Calculated properties

Q: What does DD-PBE0 on r2SCAN geometries give for interstitial Ru in amorphous MgAl2O4 (defect charge +4, EF at mid-gap, mean over cells (lowest-energy site in each)) (remark: not checked against measurements; a learned potential made the glass)?
A: The solution energy (against a free Ru atom) is 0.00 eV.

Q: What does optB86b-vdW on r2SCAN geometries give for a vanadium interstitial defect in titanium carbide [Fm-3m, no. 225] (remark: not checked against measurements)?
A: The solution energy (against bulk V) is 6.77 eV.

Q: What does DFT-r2SCAN give for an antimony atom occupying a carbon lattice site (Sb(C)) in dimolybdenum carbide [Pbcn, no. 60] (Δμi ≤ 0 and vacancy E_f ≥ 0 as the only bounds on the rich limits, no limits from other compounds) (remark: not checked against measurements)?
A: The solution energy (Mo-rich, Sb from bulk Sb) is 6.66 eV and the solution energy (C-rich, Sb from bulk Sb) is 7.17 eV.

Task: estimate the r2SCAN+rVV10 on rescaled r2SCAN geometries result for a carbon interstitial defect (C(i)) in Ni-Al compound Ni2Al3 [P-3m1, no. 164] (lowest-energy site, C referenced to CH4 with H2 as by-product) (remark: not checked against measurements).
Answer: solution energy (without zero-point energy) 4.14 eV and solution energy (with zero-point energy from r2SCAN) 3.58 eV

Q: What does DFT-r2SCAN give for one additional Co atom in a densified amorphous SiO2 network (defect charge +1, EF at mid-gap, mean over cells (lowest-energy site in each)) (remark: not checked against measurements; the glass is a bond-switching model)?
A: The solution energy (against bulk Co) is 2.37 eV and the solution energy (against a free Co atom) is -2.26 eV.

Task: estimate the optB86b-vdW on r2SCAN geometries result for a zinc atom occupying a silicon lattice site (Zn(Si)) in dinickel silicide [Pnma, no. 62] (Δμi ≤ 0 and vacancy E_f ≥ 0 as the only bounds on the rich limits, no limits from other compounds) (remark: not checked against measurements).
Answer: solution energy (Ni-rich, Zn from bulk Zn) -0.85 eV and solution energy (Si-rich, Zn from bulk Zn) 0.76 eV

Q: What does RPBE on rescaled r2SCAN geometries give for O at a vacancy trap on the V sublattice of vanadium disilicide [P6222, no. 180] (V vacancy creation plus O insertion beside 3 Si, chemical potentials set by O2 gas and pure vanadium) (remark: not checked against measurements)?
A: The solution energy (without zero-point energy) is 1.83 eV and the solution energy (with zero-point energy from r2SCAN) is 1.86 eV.

Task: estimate the PBEsol on r2SCAN geometries result for interstitial In in amorphous Ni55W45 (optimized from starting points in the largest free-volume pockets, avg. over sites) (remark: not checked against measurements; a learned potential made the glass).
Answer: solution energy (against bulk In) 0.65 eV

Q: What does HSE06 on r2SCAN geometries give for interstitial Al in amorphous GeS2 (defect charge +3, EF at mid-gap, mean over cells (lowest-energy site in each)) (remark: not checked against measurements; a learned potential made the glass; the guest binds to a flaw of the glass in some cells)?
A: The solution energy (against a free Al atom) is -2.75 eV.

Q: What does optB86b-vdW on r2SCAN geometries give for a cadmium atom occupying a silicon lattice site (Cd(Si)) in tungsten disilicide [I4/mmm, no. 139] (remark: not checked against measurements; may not be converged with the cell's size)?
A: The solution energy (against bulk Cd and bulk Si) is 2.49 eV.

Task: estimate the DFT-r2SCAN result for a rhodium atom occupying an iridium lattice site (Rh(Ir)) in iridium oxide [P42/mnm, no. 136] (Δμi ≤ 0 and vacancy E_f ≥ 0 as the only bounds on the rich limits, no limits from other compounds) (remark: not checked against measurements).
Answer: solution energy (Ir-rich, Rh from bulk Rh) -0.22 eV and solution energy (O-rich, Rh from bulk Rh) -3.08 eV

Task: estimate the r2SCAN+rVV10 on r2SCAN geometries result for interstitial Ni in amorphous Y2O3 (charge state 0, averaged over the lowest-energy site in each cell) (remark: not checked against measurements; a learned potential made the glass; the glass settled further in some cells).
Answer: solution energy (against bulk Ni) 1.26 eV and solution energy (against a free Ni atom) -3.58 eV

Q: What does HSE06 on r2SCAN geometries give for an extra Ni atom in fluorosilicate glass (SiOF) with 7% F (charge +1, Fermi level at mid-gap, mean over cells' lowest sites) (remark: not checked against measurements; the glass is a bond-switching model)?
A: The solution energy (against a free Ni atom) is -1.94 eV.

Q: What does DFT-r2SCAN give for a palladium atom occupying a tungsten lattice site (Pd(W)) in tungsten carbide [P-6m2, no. 187] (remark: not checked against measurements)?
A: The solution energy (against bulk Pd and bulk W) is 3.73 eV.

Task: estimate the DFT-r2SCAN result for Mg on Nb's site in NbC [Fm-3m] (remark: not checked against measurements).
Answer: solution energy (against bulk Mg and bulk Nb) 1.65 eV

Q: What does PBEsol on r2SCAN geometries give for interstitial La in amorphous NbN (optimized from starting points in the largest free-volume pockets, avg. over sites) (remark: not checked against measurements; a learned potential made the glass; an estimate, as the glass settled further at some sites)?
A: The solution energy (against bulk La) is -0.62 eV.

Task: estimate the DFT-r2SCAN result for a beryllium atom occupying an aluminum lattice site (Be(Al)) in scandium trialuminide [Pm-3m, no. 221] (remark: not checked against measurements).
Answer: solution energy (against bulk Be and bulk Al) 0.72 eV

Q: What does DFT-r2SCAN give for an extra Ca atom in amorphous Si2N2O (charge 0, mean over cells' lowest sites) (remark: not checked against measurements; a learned potential made the glass; the guest binds to a flaw of the glass in some cells; the glass settled further in some cells)?
A: The solution energy (against bulk Ca) is -2.48 eV and the solution energy (against a free Ca atom) is -4.59 eV.

Task: estimate the DFT-r2SCAN result for a lithium atom occupying a niobium lattice site (Li(Nb)) in niobium nitride [P-6m2, no. 187] (remark: not checked against measurements).
Answer: solution energy (against bulk Li and bulk Nb) 2.30 eV

Q: What does optB86b-vdW on r2SCAN geometries give for a germanium atom occupying a silicon lattice site (Ge(Si)) in pentatitanium trisilicide [P63/mcm, no. 193] (Δμi ≤ 0 and vacancy E_f ≥ 0 as the only bounds on the rich limits, no limits from other compounds) (remark: not checked against measurements)?
A: The solution energy (Ti-rich, Ge from bulk Ge) is -1.94 eV and the solution energy (Si-rich, Ge from bulk Ge) is 0.13 eV.

Task: estimate the PBEsol on r2SCAN geometries result for Li on Zr's site in ZrSi2 [Cmcm] (remark: not checked against measurements).
Answer: solution energy (against bulk Li and bulk Zr) 2.50 eV

Q: What does DFT-r2SCAN give for a rhodium atom occupying an aluminum lattice site (Rh(Al)) in ruthenium aluminide [Pm-3m, no. 221] (Δμi ≤ 0 and vacancy E_f ≥ 0 as the only bounds on the rich limits, no limits from other compounds) (remark: not checked against measurements)?
A: The solution energy (Ru-rich, Rh from bulk Rh) is 0.88 eV and the solution energy (Al-rich, Rh from bulk Rh) is 2.31 eV.

Q: What does PBEsol on r2SCAN geometries give for In on Si's site in Ni3Si [Pm-3m] (remark: not checked against measurements)?
A: The solution energy (against bulk In and bulk Si) is 2.20 eV.

Task: estimate the PBEsol on r2SCAN geometries result for Cr on Ta's site in TaN [P-6m2] (rich limits set by the pure elements or spontaneous vacancies, ignoring other compounds) (remark: not checked against measurements).
Answer: solution energy (Ta-rich, Cr from bulk Cr) 2.05 eV and solution energy (N-rich, Cr from bulk Cr) -0.62 eV